Simulation summary

Within PBEsol, Ba4Co3NiGa8 (No. 8) is found to have a formation energy per atom of -0.35 eV atom⁻¹.
Within vdW-DF2, Hf3Nb2Mo3C4 (No. 156) (remark: doubtful: it includes the strain energy of another functional's geometry) is found to have a formation energy per atom of -0.18 eV atom⁻¹.
Within LDA, YSc5S6 (No. 12) (remark: doubtful: it includes the strain energy of another functional's geometry) is found to have a formation energy per atom of -2.15 eV atom⁻¹.
Within GAM, Ta4W2Mo3 (No. 164) (remark: doubtful: it includes the strain energy of another functional's geometry) is found to have a formation energy per atom of -0.11 eV atom⁻¹.